{"formula": "FeAl₅", "sg": "I4/mcm", "case": "neutral Al-on-Fe antisite (Al_{Fe}), aluminum-rich, 24 atoms/cell", "xc": "HSE06 hybrid DFT", "remark": "doubtful: it includes the strain energy of another functional's geometry", "formation energy E_f [eV]": 0.41}
{"formula": "SrLaAgIn(1 1 0) surface", "sg": "F4̄3m", "case": "11.0 Å thick film", "xc": "HSE06 hybrid DFT", "workfunction [eV]": 2.95}